First-principles data

* beta-gallium oxide in C2/m, vacancy–F defect pair (VGa–FO), Ga site with 4 O neighbours at a mean 1.84 Å and O site with 3 Ga neighbours at a mean 1.91 Å, magnetic moment 1 μ_B at q = -1 and 0 μ_B at q = -2, metastable configuration at q = -1: DD-r2SCAN (remark: the host also self-traps holes; such values missed their lab check) vertical emission energy if radiative (hole capture at charge -2) 0.99 eV, vertical photoionization energy (hole release from charge -1) 3.80 eV
* monoclinic hafnium oxide, vacancy–Mg defect pair (VO–MgHf), O site, CN = 3 (Hf), d_avg = 2.08 Å, M = 1 μB (q = +1), 0 μB (q = 0): DD-r2SCAN (remark: one charge is never the lowest (negative U); such values missed their lab check) vertical emission energy if radiative (electron capture at charge +1) 3.75 eV